Simulation summary

transition-state theory on rev-vdW-DF2 on r2SCAN+rVV10 geometries gives one Kr atom in Si28B6P4O75 glass (a borophosphosilicate with Si, B and P in the atomic proportions 14:3:2) (remark: not checked against measurements; the glass is a bond-switching model; uncertain by an order of magnitude or more; a real film may be far more permeable; in some cells counted from a lower form of the glass) a log₁₀[P/(mol m⁻¹ s⁻¹ Pa⁻¹)] for the dilute gas at 25 °C, 5-cell median of -41.4, a log₁₀[P/(mol m⁻¹ s⁻¹ Pa⁻¹)] for the dilute gas at 200 °C, 5-cell median of -31.4, a log₁₀[P/(mol m⁻¹ s⁻¹ Pa⁻¹)] for the dilute gas at 400 °C, 5-cell median of -26.3 and a log₁₀[P/(mol m⁻¹ s⁻¹ Pa⁻¹)] for the dilute gas at 900 °C, 5-cell median of -21.1.
transition-state theory on r2SCAN+rVV10 predicts that one H2O molecule in fluorinated silicate glass (SiOF) containing 7 at.% F (Si36F8O68 cell) (at one cell's bottleneck, in a ring of 11 Si and 11 O atoms, centred 1.96 Å from the nearest atom of the undisturbed glass, closest contact H to O 2.30 Å) (remark: not checked against measurements; the glass is a bond-switching model; may hold only below about 10^4 Pa; uncertain by an order of magnitude or more; a real film may be far more permeable) has a log10 of that cell's dilute-gas permeability in mol/(m s Pa) at 25 °C of -14.8.
transition-state theory on rev-vdW-DF2 on r2SCAN+rVV10 geometries predicts that one NH3 molecule in P2O5-SiO2 glass with an atomic ratio Si:P of 8:1 (model composition Si32P4O74) (remark: not checked against measurements; the glass is a bond-switching model; may hold only below about 10^3 Pa; uncertain by an order of magnitude or more; a real film may be far more permeable; in some cells a lower path may be missing) has a log₁₀[P/(mol m⁻¹ s⁻¹ Pa⁻¹)] for the dilute gas at 25 °C, 5-cell median of -22.0.
transition-state theory on rev-vdW-DF2 on r2SCAN+rVV10 geometries gives one CO2 molecule in organosilicate glass (SiCOH) with two methyl groups to three Si (modelled as Si27C18O45H54) (remark: not checked against measurements; the glass is a bond-switching model; uncertain by an order of magnitude or more; a real film may be far more permeable; in some cells one of the path's saddles is unconfirmed, so the barrier may be too low, or a lower path may be missing, or what the saddle joins is unconfirmed, or the top is approximate, as no saddle converged) a log₁₀[P/(mol m⁻¹ s⁻¹ Pa⁻¹)] for the dilute gas at 25 °C, 5-cell median of -17.8, a log₁₀[P/(mol m⁻¹ s⁻¹ Pa⁻¹)] for the dilute gas at 200 °C, 5-cell median of -16.8 and a log₁₀[P/(mol m⁻¹ s⁻¹ Pa⁻¹)] for the dilute gas at 400 °C, 5-cell median of -16.2.